When a free-standing (001) slab, 1.75 nm thick, of orthorhombic TiSi in Pnma ([010] transport at 300 K projected on atom-centered spheres, slab of 28 atomic layers, each face cut at a mixed Si–Ti layer 1.13 Å above the next such layer) is calculated with r2SCAN, the fraction of the ballistic conductance carried by layer 7 from the top (Si) is 0.5 %, the fraction of the ballistic conductance carried by layer 8 from the top (Ti) is 5.0 %, the fraction of the ballistic conductance carried by layer 9 from the top (Ti) is 6.7 %, the fraction of the ballistic conductance carried by layer 10 from the top (Si) is 0.4 %, the fraction of the ballistic conductance carried by layer 11 from the top (Si) is 0.4 % and the fraction of the ballistic conductance carried by layer 12 from the top (Ti) is 6.3 %.